First-principles data

r2SCAN+rVV10 run on Cs2SeHI (P21/m) finished: distance to the next valence band = 0.00 eV